Task: estimate the ωB97M-V/SMD//B3LYP-D4 result for the first saddle point on the reaction path for Si–O bond rupture by H3PO4 in water-solvated Si(OH)2F-OSiH3 (cluster model for SiO2) (2 further explicit waters, etchant at 1 mol/L, associative path; at this point: Si-O forms).
Answer: Wiberg index of the scissile Si–O bond to the leaving group 0.74, central Si atomic charge (IAO) 1.98 e, IAO partial charge of the leaving oxygen atom -1.01 e and Si-O WBO (bond being formed) 0.19